DFT results

With DFT (r2SCAN), we obtain for monoclinic BaCuSi (space group C2/m, #12) a density of 4.90 g/cm³, an energy above competing phases of -1 meV/atom, a cohesive energy of 3.91 eV/atom and a states at Fermi level of 0.55 per eV per atom. Measurements on MoO3 (molybdite, orthorhombic, Pnma) find a density of 4.692 g/cm³ (294 K). Calculations on β′-molybdic oxide with r²SCAN+U yield a density of 4.47 g/cm³ and an energy above competing phases of -37 meV/atom. Experimentally, Ba2YCu3O7 (Pmmm) has a density of 6370 kg/m³ (polycrystal, 298 K). With DFT (r2SCAN), we obtain for orthorhombic Y-123 (Ba₂YCu₃O₇) (space group Pmmm, #47) a density of 6.43 g/cm³, an energy above competing phases of 9 meV/atom, a cohesive energy of 5.12 eV/atom and a states at Fermi level of 0.19 per eV per atom. With DFT (r2SCAN), we obtain for cubic Hf₃ZrC₄ (space group Pm-3m, #221) a density of 11.08 g/cm³, an energy above competing phases of 4 meV/atom, a cohesive energy of 7.97 eV/atom and a states at Fermi level of 0.12 per eV per atom.